Simulation summary

Compound & Space group & Method & Remark & Calculated band gap [eV] & experimental value \\
\hline
tetragonal Y$_4$Ni$_3$Al$_{16}$ & P4/mmm & r²SCAN & - & 0.00 & - \\
monoclinic AgBSeS & Cc & r²SCAN & - & 2.15 & - \\
tetragonal thallium tetrafluoroaluminate (TlAlF$_4$) & P4/mmm & HSE06 & - & 5.46 & - \\
tetragonal Cd$_2$ZrO$_4$ & P4$_3$22 & an optimally tuned hybrid with spin-orbit coupling & - & 3.90 & - \\
tetragonal BiGa$_2$S$_4$ & P4/nnc & r2SCAN+rVV10 & - & 2.85 & - \\
orthorhombic Sc$_2$OSe$_2$ & Pnma & HSE06 & - & 2.33 & - \\
4H-zinc sulfide & - & HSE06 & - & 3.41 & band gap = 3.85 eV (4H) \\
Tb2MgS4 & I-42d & HSE06 & 4f levels left out & 3.13 & - \\
monoclinic bismuth scandate (BiScO$_3$) & C2/c & HSE06 & - & 4.00 & - \\
monoclinic sodium hexabromorhenate (Na$_2$ReBr$_6$) & P2$_1$/c & HSE06 & - & 2.69 & - \\
LiBeSb & P63mc & r²SCAN & - & 1.12 & - \\
tetragonal MgBeSe$_2$ & I-42d & HSE06 & - & 3.65 & - \\